crystal  space group  method  result
Zr<sub>2</sub>PdN  R-3m, no. 166  GGA-PBEsol  lowest Γ-point phonon frequency excluding acoustic modes (imaginary reported as negative) 87.80 cm⁻¹; phonon-limited basal-plane resistivity at 300 K 60.88 μΩ-cm; c-axis electron-phonon resistivity at 300 K 165.4 μΩ-cm; electron-phonon coupling constant λ 1.079; 300 K electron mean free path 1.996 nm
InAlSe<sub>2</sub>  P-1, no. 2  r²SCAN  relative permittivity ε<sub>r</sub> (electronic contribution, averaged over directions) 7.670; mean long-wavelength refractive index 2.769